rhombohedral La4AsP3 [R-3m, rhombohedral]; r²SCANh; net spin moment: 0.00 μ_B/atom
hexagonal ScMoN2 [P63/mmc, hexagonal]; r2SCAN; net spin moment: 0.00 μ_B/atom
tetragonal Pt2FeGa [I4/mmm, tetragonal]; r2SCAN; net spin moment: 0.87 μ_B/atom
tetragonal LiGdCl4 [I41/a, tetragonal]; PBE; net spin moment: 1.17 μ_B/atom
hexagonal HfPdGe [P63mc, hexagonal]; r2SCAN; net spin moment: 0.00 μ_B/atom
CsTiO2 [P1]; HSE06; net spin moment: 0.00 μ_B/atom
tetragonal Na2TlTaTe4 [I-42m, tetragonal]; r²SCAN+rVV10; net spin moment: 0.00 μ_B/atom
KFeO3 [R-3]; r2SCAN; net spin moment: 0.00 μ_B/atom